When SiMe3(OMe) adsorbed on bare Ir(111) (intact molecule, surface coverage 0.98 nm^-2) is calculated with r2SCAN+rVV10, the min. d(O–Ir), adsorbate O to surface Ir is 2.38 Å, the largest Si-O bond length change, adsorbed minus free molecule is 0.050 Å, the largest C-O bond length change, adsorbed minus free molecule is 0.017 Å and the largest Si-C bond length change, adsorbed minus free molecule is -0.012 Å.